Computed values

Si(110) slab with H atoms on the remaining surface sites, band of the bend of SiH bonded to three Si (4 modes per cell) at the reacting site after the step SiH2Cl2(g) → SiH2Cl* + Cl* (at two bonded surface atoms (bare Si and bare Si)), 1.3 nm² cell
functional: r2SCAN+rVV10
remark: not checked against measurements; this method's intensities are noisy on Si and Ge, and weak ones by twofold or more; the product may have lower forms
out-of-plane IR intensity per cell: 2.5 km/mol

amorphous SiO2 with 4.1 OH per nm², band of the umbrella of CH3 bonded to N (mixed with the antisymmetric deformation of CH3 bonded to N; 4 modes per cell) at the reacting site before the step O-H* + O-Hf(NEtMe)3* → (O)2Hf(NEtMe)2* + HNEtMe (earlier: Hf(NEtMe)4 binds at O-H and loses NEtMe as HNEtMe), 1.5 nm² cell
functional: GGA-PBEsol
remark: not checked against measurements; one small patch, and a learned potential made the glass
out-of-plane IR intensity per cell: 8.0 km/mol